First-principles data

Crystal; Symmetry; System; Method; Remark; Total spin magnetic moment of the cell [μ_B]; Largest local magnetic moment (spin contribution) [μ_B]
Al2WO6; P42/mnm; vanadium substitutional on tungsten, 1 in 4; PBEsol; doubtful; 0.084; 0.017
BaLa2FeS5; I4/mcm; neutral vacant lanthanum site (Va(La)), 36-atom cell; r2SCAN+rVV10; -; 19; 3.552
Mg6TiO8; Fm-3m; gallium substitutional on magnesium (Ga(Mg)), 4.17% Ga; r2SCAN; -; 1; 0.311
Ca2MnSbO6; C2/m; neutral H interstitial, 40-atom cell; PBEsol; not the ground state; 17; 3.479